optB86b-vdW gives orthorhombic Ti₆Nb₃NiPd₂ [Cmmm] (+3.38% [100]/[001] shear strain) a density of states within about 0.4 eV of the Fermi level of 1.069 states/eV per atom.